DFT results

We ran r²SCAN+D3(BJ) on a two-dimensional crystal of ordered Bi2Te1.5Se1.5 (+0.75% biaxial strain in its plane) and found that its IP is 5.9 eV.

We ran hybrid DFT (HSE06) on a two-dimensional crystal of PbPtSe4 (on the lattice of SnPtSe4) and found that its IP is 5.8 eV.

We ran DFT (r2SCAN) on a two-dimensional crystal of ScInNb2S4Se4 (+4% biaxial strain in its plane) (remark: doubtful) and found that its IP is 6.0 eV.

We ran SCAN on a two-dimensional crystal of BiSbSeTe2 and found that its IP is 5.3 eV.

We ran DFT-PBE on a two-dimensional crystal of VS2 (vanadium disulfide) (-1.5% uniaxial strain along a shortest lattice vector) and found that its IP is 5.9 eV.

We ran HSE06@PBE on a two-dimensional crystal of Sb2Te3 (antimony telluride) and found that its IP is 5.0 eV.

We ran DFT-PBE on a two-dimensional crystal of ordered W0.75Mo0.25S1.75Te0.25 (remark: doubtful) and found that its IP is 5.3 eV.

When a two-dimensional crystal of Pt3SeS5 (+2.25% biaxial strain in its plane) is calculated with DFT-PBE (remark: doubtful), the IP is 6.3 eV.

We ran revPBE on a two-dimensional crystal of Ga2SbPSe6 (remark: doubtful) and found that its IP is 5.1 eV.

We ran HSE06@PBE on a two-dimensional crystal of CdSeMoO6 (+3% biaxial strain in its plane) and found that its IP is 9.6 eV.

We ran DFT-PBE on a two-dimensional crystal of GeBiSbTe4 (+4% uniaxial strain in its plane, at right angles to a shortest lattice vector, other dimensions held) and found that its IP is 5.1 eV.

We ran vdW-DF-cx on a two-dimensional crystal of ordered MoS1.5Se0.5 (remark: doubtful) and found that its IP is 5.7 eV.

When a two-dimensional crystal of ScSbSeSTe (-1% biaxial strain in its plane) is calculated with DFT (LDA) (remark: doubtful), the IP is 6.3 eV.

When a sheet of GeSe (+1.5% biaxial strain in its plane) is calculated with DFT-PBE, the IP is 4.7 eV.

When a two-dimensional crystal of InSbTe3 is calculated with DFT-PBE (remark: doubtful), the IP is 4.9 eV.

When a sheet of Sn2S3Se (+6% uniaxial strain along a shortest lattice vector, other dimensions held) is calculated with hybrid DFT (HSE06), the IP is 7.2 eV.

When a sheet of GeCrTe3 (+1.6% biaxial strain in its plane) is calculated with DFT-PBEsol, the IP is 5.1 eV.

When a two-dimensional crystal of ordered Sn0.5Ge0.5S (-0.75% uniaxial strain in its plane, at right angles to a shortest lattice vector) is calculated with rev-vdW-DF2, the IP is 5.0 eV.

When a two-dimensional crystal of GaSe (gallium selenide) (+4% biaxial strain in its plane) is calculated with DFT (LDA), the IP is 5.9 eV.

We ran HSE06@PBE on a two-dimensional crystal of ordered WSe1.5S0.5 (+4.8% biaxial strain in its plane) (remark: doubtful) and found that its IP is 5.2 eV.

We ran HSE06@PBE on a two-dimensional crystal of MoTe2 (molybdenum ditelluride) and found that its IP is 4.9 eV.

We ran DFT (r2SCAN) on a two-dimensional crystal of MnBi2Te4 and found that its IP is 5.1 eV.

We ran DFT (r2SCAN) on a two-dimensional crystal of ordered Zr0.75Ti0.25S2 and found that its IP is 6.7 eV.

When a two-dimensional crystal of GeBi2Te4 (+1% biaxial strain in its plane) is calculated with hybrid DFT (HSE06) (remark: doubtful), the IP is 4.9 eV.

We ran PBE+D3 on a two-dimensional crystal of ZnGeBr5Cl (remark: doubtful) and found that its IP is 6.9 eV.

We ran PW91 on a two-dimensional crystal of TiS2 (titanium disulfide) and found that its IP is 5.8 eV.

When a sheet of HfSSe (+1.6% uniaxial strain along a shortest lattice vector, other dimensions held) is calculated with DFT-PBE, the IP is 5.8 eV.

When a two-dimensional crystal of Sb2SeTe2 (-1.5% biaxial strain in its plane) is calculated with DFT-PBEsol (remark: doubtful), the IP is 5.3 eV.

We ran DFT-PBE on a two-dimensional crystal of ordered Sn0.5Ge0.5Sb2Te4 (remark: doubtful) and found that its IP is 5.1 eV.

We ran PBEsol+SOC on a two-dimensional crystal of GaSBr and found that its IP is 6.3 eV.

When a two-dimensional crystal of Sb2Se3 (antimony selenide) is calculated with PBE+D3(BJ), the IP is 5.2 eV.

When a two-dimensional crystal of CdTeMoO6 is calculated with DFT (LDA), the IP is 8.3 eV.